Stillinger-Weber (force field) run on ZnHg4SSe4 (Imm2) finished: polycrystalline shear modulus in the Voigt-Reuss-Hill approximation = 21.85 GPa, VRH-averaged elastic modulus E = 58.33 GPa, ν_VRH = 0.334, longitudinal sound velocity vl (polycrystalline) = 3.387 km/s, transverse acoustic velocity vT in polycrystalline form = 1.690 km/s, ΘD (elastic) = 189.6 K
HSE06+D3(BJ) run on SnZr3SeTe7 (Pm) finished: near-Fermi-level density of states (DOS, window half-width ≈ 0.4 eV) = 0.209 states/eV per atom
BEEF-vdW run on ordered MgSe0.8Te0.2 (R3m) finished: ΔHf = -1.19 eV/atom
OFR2 run on CuPt-type In0.5Ga0.5P finished: computed band-gap energy = 0.82 eV; vs experiment: band gap 1.85 eV (CuPt-ordered, 298 K, ordered alloy, smallest gap observed)
GGA-PBEsol run on ilmenite-type LiNbO3 (R-3), (11-20) biaxial strain, ε∥ = +2%, ε⊥ = 0 finished: strain energy = 4.971 meV/atom, average of the two in-plane principal stresses (tension taken as positive) = 3.425 GPa
GGA-PBEsol run on BeCdSe2 (P-4m2) finished: mean atomic volume = 22.0 Å³/atom
r²SCAN run on ordered Cs0.5K0.5InPb (P4mm), under +2.25% shear between [100] and [001] finished: computed band-gap energy = 0.00 eV
r²SCAN run on Sc2GaN3 (P-3m1) finished: a = 3.143 Å, unit-cell parameter c = 7.557 Å, ρ = 5.180 g/cm^3, mean NN distance = 2.197 Å, minimum first-shell coordination distance d_min of N = 2.165 Å, maximum distance from N to its first-shell neighbors = 2.241 Å
HSE run on NbTa4Mo (P3m1) finished: near-Fermi-level density of states (DOS, window half-width ≈ 0.2 eV) = 0.890 states/eV per atom
PET-MAD-S 1.6 (machine-learned potential) run on Sn4S2TeSe (Pm) (remark: doubtful: it includes the strain energy of another functional's geometry) finished: ΔHf = -0.41 eV/atom
HSE run on Y3LuO (Pm-3m) finished: near-Fermi-level density of states (DOS, window half-width ≈ 0.4 eV) = 1.000 states/eV per atom, highest Γ-point phonon frequency of the simulation cell = 253.8 1/cm
r²SCAN run on Au4TeSe5 (I4/m) finished: ΔHf = 0.07 eV/atom
HSE run on Ca2Zn3O5 (R3m) finished: computed band-gap energy = 2.90 eV
PET-MAD-S 1.6 (machine-learned potential) run on ZnLa2 (Cmcm) (remark: doubtful: it relaxed to a cell whose proportions differ from the given one's by over 8%) finished: minimum optical phonon frequency ω_min at the Γ point (imaginary modes negative) = -32.60 1/cm
PET-OMAD-S (machine-learned potential) run on GaAlNP (P2221) finished: ΔHf = -0.53 eV/atom
PET-OMAD-S (machine-learned potential) run on In4Ga2P3As3 (P3m1) finished: minimum optical phonon frequency ω_min at the Γ point (imaginary modes negative) = 30.04 1/cm, directionally averaged lattice thermal conductivity κL at room temperature = 13.09 W m-1 K-1, lattice contribution to the thermal conductivity normal to the c axis at room temperature = 14.34 W m-1 K-1, lattice thermal conductivity in the c direction at room temperature = 10.60 W m-1 K-1, mean κ_lat of the monoisotopic crystal at room temperature = 13.17 W m-1 K-1